* ZnTe doped to 10^17.05 cm⁻³ with phosphorus, grown at 900 °C in 10^0 bar of hydrogen with the anion chemical potential a fraction 0.4 of the way from the anion-poor to the anion-rich limit, and subsequently annealed at 400 °C: HSE (33% exchange) defect energies with mass action (remark: in holes, at the solubility limit) log10 of the doping limit per cm³ 19.21